Task: estimate the r2SCAN result for Ga3Cr on amorphous HfSiO4 (remark: a learned potential made the glass; this method failed a lab check: effective work function on HfO₂).
Answer: effective metal work function 4.19 eV

Task: estimate the HSE06 + SOC result for the junction between Al0.125Ga0.875As0.8125Sb0.1875 and Ga0.8125In0.1875As, strained to GaAs (001).
Answer: ΔEc (Ga0.8125In0.1875As relative to Al0.125Ga0.875As0.8125Sb0.1875) -0.313 eV, ΔEv (Al0.125Ga0.875As0.8125Sb0.1875 relative to Ga0.8125In0.1875As) 0.146 eV, theoretical energy gap of Al0.125Ga0.875As0.8125Sb0.1875 1.20 eV and theoretical energy gap of Ga0.8125In0.1875As 1.03 eV

Task: estimate the r2SCAN+rVV10 result for I41/amd Sn(110) grown on Pm-3m VRh3(110).
Answer: work of separation W_sep 4.24 J m-2, shortest film–substrate distance 2.61 Å and work function of Sn minus that of VRh3 0.348 eV

Q: What does r2SCAN+rVV10 with HSE06 band edges give for F-43m AlAs(110) on Fm-3m PbSe(100)?
A: The ΔEv (AlAs relative to PbSe) is -0.0709 eV and the ΔEc (AlAs relative to PbSe) is 1.60 eV.

Task: estimate the r2SCAN+rVV10 with HSE06 band edges result for the P42/mnm SnO2(101)/R-3m MgB9N(0001) heterojunction.
Answer: ΔEv (SnO2 relative to MgB9N) -2.35 eV and ΔEc (SnO2 relative to MgB9N) -1.85 eV

Q: What does r2SCAN+rVV10 give for Rh(111) on ZnTiO3(10−14) (ilmenite structure) (remark: this method failed a lab check: a work of adhesion's change between two substrates)?
A: The work of separation W_sep is 1.36 J m-2, the work of adhesion (capped at twice the metal surface energy) is 1.36 J m-2 and the angle of contact is 119 deg.

Q: What does r2SCAN+rVV10 with HSE06 band edges give for the F-43m ZnTe(110)/Fm-3m SrSe(100) heterojunction?
A: The ΔEv (ZnTe relative to SrSe) is 0.508 eV and the ΔEc (ZnTe relative to SrSe) is -0.398 eV.

Task: estimate the r2SCAN+rVV10 with HSE06 band edges result for a Fm-3m AcH2(111) contact to P-3m1 HfSe2(0001) (remark: this method failed a lab check: a barrier's change between two metals on one substrate).
Answer: n-type barrier height 0.142 eV and p-type barrier height 0.857 eV

Q: What does r2SCAN+rVV10 with HSE06 band edges give for the F-43m AlAs(100)/F-43m InAs(110) heterojunction?
A: The ΔEv (AlAs relative to InAs) is -0.638 eV and the ΔEc (AlAs relative to InAs) is 1.05 eV.

Task: estimate the r2SCAN+rVV10 with HSE06 band edges result for the Ni(111)–delafossite-structured CuAlO2(01−12) interface.
Answer: n-type barrier height 1.86 eV

Task: estimate the r2SCAN+rVV10 result for P-3m1 TiSe2(0001) grown on Fm-3m AgCl(110).
Answer: shortest film–substrate distance 2.68 Å and interfacial dipole -0.853 eV

Q: What does r2SCAN give for CoNb on amorphous ZrO2 (remark: a learned potential made the glass)?
A: The electrode work function (WF) after interface cleavage is 3.92 eV and the unrelaxed interfacial separation energy per unit area is 3.00 J m-2.